Calculated properties

ωB97X-D3(BJ) run on reactant complex of the gas-phase oxidative addition Ru(CH3)Cp(CO) + CH3CH2I → Ru(C2H5)(CH3)CpI(CO), spin singlet finished: C–I distance (bond broken in the reaction) = 2.13 Å, MBO of the C–I bond that breaks in the reaction = 0.99, r(Ru–C) for the bond made in the reaction = 3.77 Å, Mayer bond order of the new Ru–C bond made by the reaction = 0.00, r(Ru–I) for the bond made in the reaction = 2.59 Å, Mayer bond order of the new Ru–I bond made by the reaction = 0.67
ωB97M-V//ωB97X-D3(BJ) run on the gas-phase ligand exchange GeCl3CH2CH3 + Zn(C2H5)2 → GeCl2(CH2CH3)2 + Zn(C2H5)Cl (remark: not checked against measurements) finished: ΔrH(298 K) = -102.2 kJ/mol, Gibbs free energy of reaction at 100 °C and 1 bar = -95.4 kJ/mol, Gibbs free energy of reaction at 200 °C and 1 bar = -93.5 kJ/mol, Gibbs free energy of reaction at 300 °C and 1 bar = -91.7 kJ/mol, Gibbs free energy of reaction at 400 °C and 1 bar = -89.8 kJ/mol
hybrid DFT (HSE06) run on wurtzite aluminium nitride, pair made of a zirconium substitutional on aluminum and a magnesium substitutional on aluminum, minimum-energy configuration at every charge state (remark: not checked against measurements) finished: lowest principal value of the elastic dipole tensor for q = +1, EF = E_VBM (positive = expansive) = 16.0 eV, intermediate principal value of the elastic dipole tensor (positive = expansive) for charge state +1, Fermi level at the VBM = 18.9 eV, maximum eigenvalue of the elastic dipole tensor Pij for q = +1 and EF = E_VBM (positive = expansive) = 19.0 eV
r2SCAN+rVV10 run on initially bare InP(110), after adsorbing 10.9 Br per nm², reaction 1/2 Br2(g) → Br(surface), 1.47 nm² cell (remark: this method missed its lab check on metals; a rebuilt layer, which a real surface needn't reach) finished: mean reaction energy between zero coverage and this coverage = -1.44 eV, mean ΔE_rxn from 8.2 nm⁻² up to this coverage = -1.00 eV
r2SCAN+rVV10 run on an antiparallel bilayer of MoGe2N4 in AbBcBbA CbBaBbC stacking, sites lettered from the bottom, anions in capitals finished: perpendicular distance between facing atomic planes of neighbouring layers = 2.959 Å, interlayer shear mode of rigid layers = 10.8 1/cm, out-of-plane rigid-layer mode frequency = 27.3 1/cm
DFT-PBEsol run on hydroxylated α-cristobalite SiO2(101) (single silanols, 4.9 OH/nm²), band of the O-H stretch of hydrogen-bonded OH bonded to Si (one mode per cell) at the reacting site after the step O-H* + HfCp(NMe2)3 → O-Hf(NMe2)3* + CpH, lateral cell size 1.6 nm² (remark: such values missed their lab check in r2SCAN+rVV10; the product may have lower forms) finished: harmonic vibrational frequency = 1952 1/cm
CCSD(T)//ωB97X-D3(BJ) run on gas-phase dissociative electron attachment e⁻ + SnCl3(SMe) → SnCl2(SMe) + Cl⁻ (remark: not checked against measurements) finished: minimum energy thermochemically required for the reaction at 0 K = 0.08 eV
r2SCAN-D4/SMD//B3LYP-D4 run on the aqueous cleavage of the Si-O bond of Si(NH2)(OH)2-OSiH3 (a cluster model of silicon oxynitride) by two HF, 3 further explicit waters, etchant at 1 mol/L, its parts already together, associative path (remark: this method missed its lab check; the change with temperature is unreliable; probably overstates the barrier, as another protonated group would leave first) finished: log10 of the per-bond transition state theory rate in s⁻¹ at 80 °C with 1 M preformed etchant complex = 6.7